formula; case; method; remark; E_vac − E_CBM [eV]
Bi2 Se1 Te2; nanosheet, +2% uniaxial strain in its plane, at right angles to a shortest lattice vector, other dimensions held; DFT (PBE); doubtful; 5.0
MoS2; sheet; DFT (PBE); -; 4.3